melt-quenched amorphous InGaZnO4 (quench rate 3 K/ps), Ga atom (bonded to 4 O; 3.87 Å from the defect) (the higher in coupling of 2 such) at an O vacancy holding one H (charge +1; as H on metal; the missing O was bonded to 2 In and 1 Zn; nearest metals Zn at 1.8 Å, In at 2.1 Å, In at 2.1 Å, Ga at 3.3 Å and Zn at 3.5 Å) | HSE06 on r2SCAN geometries (remark: such values missed their lab check; a learned potential made the glass) | quadrupole coupling C_Q of ⁷¹Ga: -10.2 MHz